Computed values

At the HSE06 level, H_i near a-SiO₂ on β-Ga₂O₃(2̄01) (1.6 Å from interface 2 in a-SiO₂, bonded to 1 O for q = +1 and to 1 Ga for q = -1) (remark: one site in one model; the H stays a proton, with its electrons on the stack's own atoms) shows a spin-only total magnetic moment of the supercell, charge state 0 of 1 μ_B, a closest-neighbor bond length of the H atom, to O, charge state 0 of 1.039 angstrom, a partial charge of the hydrogen atom from intrinsic atomic orbitals, charge state 0 of 0.33 e and a largest Hirshfeld atomic magnetic moment, on Ga, in charge state 0 of 0.42 μ_B.
At the HSE06 level, arsenic vacancy near the Al₂O₃/In₀.₅Ga₀.₅As(110) interface (3.1 Å into the In₀.₅Ga₀.₅As from interface 1, the upper (110) face of In₀.₅Ga₀.₅As against Al₂O₃, site bonded to 2 Ga + 2 In) (remark: one site in one model) shows a spin-only total magnetic moment of the supercell, charge state +2 of 1 μ_B, a shortest distance between neighbouring atoms across the vacancy, Ga-In, charge state +2 of 2.79 angstrom and a largest Hirshfeld atomic magnetic moment, on In, in charge state +2 of 0.23 μ_B.
According to HSE06, a (V_N + 2H) defect near the interface of Al₂O₃ with the GaN(0001) substrate (4.1 Å deep in GaN, interface 1, Ga-face (0001) GaN/Al₂O₃) (remark: one site in one model) has a spin-only total magnetic moment of the supercell, charge state +2 of 1 μ_B and a largest Hirshfeld atomic magnetic moment, on Ga, in charge state +2 of 0.28 μ_B.
At the HSE06 level, C_O-H complex near the a-Al₂O₃/a-InGaZnO₄ interface (1.2 Å into the a-InGaZnO₄ from interface 1) (remark: one site in one model; the passivant doesn't stay bonded at the defect) shows a spin-only total magnetic moment of the supercell, charge state +1 of 0.00 μ_B.
At the HSE06 level, a •N≡Ga3 dangling bond with an added F, near the interface of Al₂SiO₅ on GaN(0001) (1.2 Å deep in GaN, interface 2, N-face (0001̄) GaN/Al₂SiO₅) (remark: one site in one model) shows a spin-only total magnetic moment of the supercell, charge state 0 of 0.00 μ_B, a closest-neighbor bond length of the F atom, to N, charge state 0 of 1.445 angstrom and a partial charge of the fluorine atom from intrinsic atomic orbitals, charge state 0 of -0.21 e.
According to HSE06, a Si vacancy with 3 N in place of 3 C beside it near the interface of nitrided SiO2 on the polar faces of 4H-SiC (nitrided SiO₂/4H-SiC interface 1 (Si face, (0001)), 3.2 Å into the 4H-SiC) (remark: one site in one model) has a spin-only total magnetic moment of the supercell, charge state +1 of 0.00 μ_B.
According to HSE06, a regular Ge-Ge bond with added 2 H near the interface of GeO2 on Ge(001) (1.1 Å into the Ge from interface 1) (remark: one site in one model; the passivant doesn't stay bonded at the defect; its depth differs with its charge) has a spin-only total magnetic moment of the supercell, charge state +2 of 0.00 μ_B.
According to HSE06, an O vacancy with added H near the interface of amorphous HfO2 on amorphous SiO2 (model 2) (0.3 Å into the amorphous HfO2 from interface 1) (remark: one site in one model) has a spin-only total magnetic moment of the supercell, charge state 0 of 1 μ_B, a closest-neighbor bond length of the H atom, to Si, charge state 0 of 1.628 angstrom, a partial charge of the hydrogen atom from intrinsic atomic orbitals, charge state 0 of -0.22 e and a largest Hirshfeld atomic magnetic moment, on Si, in charge state 0 of 0.31 μ_B.